First-principles data

Compound; System; Functional; Mean silicon-tungsten bond length to the surface [Å]; Mean carbon-tungsten bond length to the surface [Å]; Mean nitrogen-tungsten bond length to the surface [Å]; Mean Q_Bader of a molecule's largest adsorbed fragment [e]; μ_cell(inhibited) − μ_cell(uninhibited), positive for the positive end outward [e Å]
bare W(110) surface; full inhibitor layer of (dimethylamino)trimethylsilane (bound by SiMe3(NMe2) → SiC5H14N* + ½ H2), inhibitor coverage 2.0 nm⁻² (molecules), 1.48 nm² cell; r²SCAN+rVV10; 3.18; 2.36; 2.40; -0.68; 1.73